Simulation summary

Compound; Symmetry; System; Functional; Average distance from each atom to its closest neighbor [Å]; Distance between the top and bottom atomic planes of the slab [Å]; Shortest interatomic distance [Å]
monoclinic NSSc₄(010) surface; C2/m; 8.4 Å thin film; DFT-r2SCAN; 2.218; 7.296; 1.980
monoclinic As₅Ga₆P(100) surface; C2; 17.9 Å thin film; DFT-HSE06; 2.415; 16.43; 2.342
CaPd2InGa; P4/nmm; (100) surface, 8.7 Å film; DFT-r2SCAN; 2.615; 6.926; 2.435
tetragonal Al₄Ir₅Mo(101) surface; P4/mmm; 8.6 Å thin film; DFT-r2SCAN; 2.511; 8.275; 2.441